Computed values

a-Ta0.9Si0.1O2.45/single-layer MoTe2
functional: r2SCAN
remark: a learned potential made the glass; this method failed its lab check
insulator mass density ρ: 6.318 g/cc
optical dielectric constant of the insulator: 3.670

Ni(001) on Al2O3(100) (β-gallia structure)
functional: r2SCAN+rVV10
remark: this method failed a lab check: a work of adhesion's change between two substrates
interfacial cleavage energy: 0.91 J m-2
work of adhesion (limited to the metal's work of cohesion): 0.91 J m-2
angle of contact: 134 °
lab value: Ni on Al2O3: work of adhesion 1.192 J/m² (liquid metal, at metal's melting point)

PtSi on InAs(110)
functional: r2SCAN
interface energy E_int: 0.65 J m-2

rhombohedral InSe(0001)/trigonal CaMg2N2(0001)
functional: r2SCAN+rVV10
work of separation (WoS): 0.41 J m-2
shortest interfacial contact distance: 2.95 angstrom
interface dipole potential: 0.95 eV

3C-SiC(001)–YNi5 interface
functional: r2SCAN
interface energy E_int: 1.63 J m-2

cubic MgS(100)/rhombohedral Sb2Te3(0001)
functional: r2SCAN+rVV10
work of separation (WoS): 0.32 J m-2
shortest interfacial contact distance: 3.31 angstrom
interface dipole potential: 0.08 eV

a-Ho0.9Ti0.1O1.55/Ge
functional: dielectric-dependent PBE0
remark: a learned potential made the glass; this method failed its lab check; 4f levels left out
theoretical band gap of the dielectric: 5.757 eV

Si→B substitution at the NiSi(101)/Si(111) junction interface, 1.95×10¹⁴ cm⁻²
functional: HSE06
remark: an idealized interface; the same calculation in r2SCAN failed its lab check
E_seg (from bulk Si): -0.84 eV
segregation energy E_seg from the NiSi interior: -1.23 eV
dopant energy difference (NiSi interior minus Si interior): 0.39 eV

cubic perovskite KTaO3(110)/orthorhombic Sr2In2O5(100)
functional: r2SCAN+rVV10
work of separation (WoS): 1.35 J m-2
shortest interfacial contact distance: 1.81 angstrom
interface dipole potential: 0.06 eV

P-3m1 SnS2(0001) on P21/c Ba3P14(10-1)
functional: r2SCAN+rVV10
work of separation (WoS): 0.25 J m-2
shortest interfacial contact distance: 2.11 angstrom
interface dipole potential: 1.13 eV

cubic SrTl(110)/B3 BeTe(110)
functional: r2SCAN+rVV10
shortest interfacial contact distance: 3.19 angstrom
interface dipole potential: -1.00 eV

Pbcn W2C(010) on R3m InGaZnO4(11-20)
functional: r2SCAN+rVV10
remark: this method failed a lab check: work of separation
work of separation (WoS): 2.74 J m-2

β-Ga2O3(100)–RhBi interface
functional: r2SCAN
interface energy E_int: 0.99 J m-2

AlAs0.625P0.1875Sb0.1875–Ge heterointerface on Ge(110)
functional: HSE06 with spin–orbit coupling
VBO (AlAs0.625P0.1875Sb0.1875 − Ge): -0.953 eV
theoretical bandgap of AlAs0.625P0.1875Sb0.1875: 1.553 eV
theoretical bandgap of Ge: 0.716 eV

P4/mcc TaTe4(100) on R3m InSe(0001)
functional: r2SCAN+rVV10
remark: this method failed a lab check: work of separation
work of separation (WoS): 0.24 J m-2

3C-Ag(111)/orthorhombic BiVO4(001)
functional: r2SCAN+rVV10
shortest interfacial contact distance: 2.36 angstrom
interface dipole potential: -0.73 eV